At the PBE level, ordered AlP0.875Sb0.125 (Cm) shows an average of the 4 shortest interatomic distances from the Al site of 2.424 Å.

According to PBEsol, GaAlScN3 (Cm) has an average of the 4 shortest interatomic distances from the Al site of 1.931 Å.

According to r2SCAN, Al2In4As3Sb3 (C2) has an average of the 4 shortest interatomic distances from the Al site of 2.579 Å.

According to PBE, ordered AlAs0.5P0.5 (P21/m) has an average of the 4 shortest interatomic distances from the Al site of 2.492 Å.

At the r2SCAN level, ordered AlP0.375As0.625 (P2) shows an average of the 4 shortest interatomic distances from the Al site of 2.425 Å.

According to PBE+D3(BJ), NbAlP2I2 (P2/m) has an average of the 4 shortest interatomic distances from the Al site of 2.390 Å.